Calculated properties

We ran DFT-LDA on Pb-substituted anatase TiO2 with 1 Pb on the Ti sublattice and 1 vacancy on the O sublattice per 8 f.u. (lowest arrangement found, stress-free, space group Cm, the ideal anatase cell's axes a ≤ b) (remark: not checked against measurements; the anatase cell is partly reconstructed) and found that its unit cell parameter a is 3.591 angstrom, its lattice parameter b is 3.784 angstrom, its unit cell parameter c is 10.500 angstrom, its cell volume per formula unit is 35.26 Å^3 and its maximum angular distortion of the unit cell from 90° is 8.6 °.

We ran PBEsol ΔSCF on HSE06+D3(BJ) geometries on an O atom (bonded to 1 S at 1.57 Å and 1 Si at 1.69 Å with an angle of 148°; 0.0 Å from the defect's centre; 0.3 Å into the amorphous SiO2 from the interface) at an O dangling bond (backed by one Si) (charge +1; 0.3 Å into the amorphous SiO2 from the interface) in a stack of monolayer MoS2 capped with amorphous SiO2 (remark: atoms' shifts narrowly missed their lab check; one small model of the interface; atoms move off their sites) and found that its O 1s CLS vs. the same atom with the defect absent is 1.16 eV, its O 1s chemical shift due to initial-state effects, relative to the same atom in the defect-free system is 2.65 eV and its final-state (screening) contribution to the O 1s binding energy shift relative to the same atom in the defect-free structure is -1.49 eV.

We ran rev-vdW-DF2//r²SCAN+rVV10 on the etch step (*O)3Si(OH) + HF(g) + HF(g) → (*O)2SiF(OH) + *OH + HF(g) (HF breaking the Si-O back bond, with a second HF as the proton's relay) on a-SiO2 with 4.1 OH/nm² (at a site where one Si atom starts bonded to O at 1.60, O at 1.63, O at 1.64, O at 1.64 Å, 1.45 nm² cell) (remark: not checked against measurements; one patch of a glass that a learned potential made; one site of one small amorphous model; the surface is metastable, as it has a lower form) and found that its coadsorption energy of the two molecules before reaction (negative = bound) is -0.92 eV, its ΔEr from isolated reactants to desorbed products is -0.92 eV, its best-site net reaction energy including product desorption, relative to the separated reactants is -1.55 eV and its energy change from the separated reactants to the products as adsorbed, desorption not included is -1.13 eV.

We ran B2GP-PLYP-D3(BJ)//ωB97X-D3(BJ) on the gas-phase dissociation TaO(NH2)2 → TaO(NH2) + NH2 (remark: not checked against measurements) and found that its bond dissociation energy at 0 K is 4.68 eV.

We ran r²SCAN+rVV10 on the reaction MoO2Cl2 → MoO2Cl* + Cl* at a full inhibitor layer of butanethiol (bound by BuSH + OH* → C4H9S* + H2O; 5.2 per nm²) on a-InGaZnO4 (6.9 OH/nm²) (1.16 nm² cell) (remark: not checked against measurements; one patch of a glass that a learned potential made; the slab has a lower form) and found that its adsorbed-product state energy with respect to the isolated reactants is 0.01 eV.

We ran rev-vdW-DF2 on gaseous W(C16H20)H2 (C16H20 has SMILES CC(C)(c1ccc[cH-]1)C(C)(C)c1ccc[cH-]1) (from the crystal with space group C2/c, 4 formula units per primitive cell, hypothetical packing copied from the Mo analogue) and found that its dipole moment μ is 2.44 D and its mean W–C bond distance is 2.284 angstrom.

When damiaoite (PtIn2) is calculated with RPBE + Boltzmann transport with electron-phonon scattering (remark: the same calculation in r2SCAN missed its lab check), the intrinsic (phonon-limited) resistivity ρ at 295 K is 6.98 micro-ohm cm and the carrier mean free path of the electrons at 295 K, as the ρλ product over the electron-phonon resistivity is 14.2 nm.

When near-interface oxygen vacancy in a-Al2O3/a-In3GaZn2O8 (0.4 Å into the amorphous In3GaZn2O8 from interface 1, total charge 0, reaction: the O vacancy + H2 → 2 H on its cations) is calculated with RPBE (remark: one path at one site in one model; not checked against measurements), the relative energy of the initial state (zero: separated neutral site and H2 gas molecule) is 0.79 eV, the relative energy of the transition state (zero: separated neutral site and H2 gas molecule) is 1.48 eV and the final-state energy relative to the isolated neutral site and gas-phase H2 is 0.51 eV.

We ran DFT-LDA on the P21/c monoclinic phase of HfO2 with Yb dopants at 6.25% of cation sites and charge-neutralizing O vacancies at 1.56% of sites (stress-free, one quasi-random Hf30Yb2O63 cell) and found that its mean static dielectric constant at fixed strain is 17.1, its lowest principal static κ at fixed strain is 14.2, its intermediate principal clamped static permittivity ε^S is 17.8 and its ε_max^S (static, largest principal value) is 19.4.

We ran scalar-relativistic MP2 on a pair of neutral Ni and Cs atoms in vacuum (lowest electronic state found, relative to the separate atoms) (remark: not checked against measurements) and found that its energy relative to the separated atoms at R = 1.1 Å is 94.84 eV, its energy relative to the separated atoms at R = 1.2 Å is 58.59 eV, its energy relative to the separated atoms at R = 1.3 Å is 36.06 eV and its energy relative to the separated atoms at R = 1.4 Å is 21.68 eV.

When the aqueous conversion of [Cu(C2HO4)(H2O)2] (seesaw, singlet, ligand bound by 2 carboxyl O, protonated at carboxyl O) to [Cu(C2HO4)(H2O)2] (T-shaped, singlet, ligand bound by 1 carboxyl O, protonated at carboxyl O) (ligand, in any protonation state: oxalate) is calculated with ωB97M-V/SMD//B3LYP-D4 with 12 explicit outer waters and a learned potential's vibrations (remark: not checked against measurements; unsure by about 10 kJ/mol), the ΔG⦵ at 25 °C is 24.0 kJ/mol.

We ran ωB97M(2)//PBE0-D3(BJ) on the gas-phase reaction ZrPhCl3 → ZrCl3 + Ph (remark: not checked against measurements) and found that its bond dissociation enthalpy, ΔH_298 is 336.7 kJ/mol.